Computed values

calcite-type indium borate (+1% axial strain in the [1-100] direction) was studied in PBEsol (remark: doubtful), where its hole mass (harmonic mean over directions) equals 1.488 m_e.

GeCO4 (space group No. 82) was studied in mBJ, where its onset of strong absorption (10 per μm) equals 8.242 eV, its reflectance at 589 nm equals 4.851 %, its refractive index at 589 nm equals 1.565, its extinction coefficient at 589 nm equals 0.000, its refractive index at 193 nm equals 1.716 and its extinction coefficient at 193 nm equals 0.000.

V2W3O12 (space group No. 60) was studied in r2SCAN, where its largest spin moment on one atom equals 1.565 μB.

SrMg6Al2 (space group No. 123) was studied in PET-OMAD-S (machine-learned potential) (remark: without LO-TO splitting), where its highest zone-center phonon frequency equals 319 cm-1.